NaCl-type BaS, (110) facet, 11.4 Å slab / PBE0@PBE / calculated smallest direct gap 3.324 eV; vs measured: bulk BaS (NaCl type, Fm-3m): smallest direct gap = 3.94 eV (single crystal, 2 K, direct gap at X point)
wurtzite SnC (P63mc), (10-10) facet, H-terminated 12.3 Å slab / PW91 / ionization energy 4.43 eV
HfTiSi2 (Pmn21), (100) surface, 7.4 Å film / DFT-r2SCAN / density of states within about 0.2 eV of the Fermi level 0.524 states/eV per atom
LaAu (Pm-3m) / DFT-PBEsol / lattice constant a 3.715 Å / density 10.88 g/cm³ / mean distance to the nearest neighbour 3.217 Å / shortest distance between two atoms 3.217 Å
rocksalt PbTe / RPBE / calculated widest gap near the Fermi level 0.816 eV / calculated gap between filled and empty levels 0.816 eV; vs measured: band gap = 0.3 eV (298 K)
ordered SnS1.5Te0.5 (R-3m) / DFT-PBEsol / formation energy -0.32 eV/atom
MnFeNi2 (P4/mmm), (110) facet, 5.6 Å slab / MEAM (force field) / surface energy 1.94 J/m2
Bi3Te2Se (P3m1), Cl substitutional on Se (Cl_Se) (site 1 of 2), 1 out of 6 / DFT-HSE06 (remark: doubtful) / net spin moment of the cell 0.500 μB / largest spin moment on one atom 0.065 μB
wurtzite AlN (P63mc), Pb substituting for Al, under +1% of biaxial strain in the (0001) plane, 4.17% Pb / revPBE+D3(BJ) / net spin moment of the cell 1 μB / largest spin moment on one atom 0.201 μB
TiNbCN (R3m), neutral Ti-on-Nb antisite, 28-atom cell / DFT-PBEsol / density of states within about 0.4 eV of the Fermi level 0.337 states/eV per atom
CdInGaO4 (Imma) / DFT-PBE / lattice constant a 6.282 Å / lattice constant b 6.499 Å / lattice constant c 9.051 Å
TaNbW2Si8 (Cmm2), (010) facet, 12.0 Å slab / DFT-PBE / density of states within about 0.2 eV of the Fermi level 0.453 states/eV per atom